Calculated properties

ZrSiO4 in I41/amd, +2% biaxial strain in the (110) plane, other dimensions held
functional: r2SCAN-L
energy relative to the unstrained cell: 12.71 meV/atom
mean in-plane stress, positive in tension: 9.623 GPa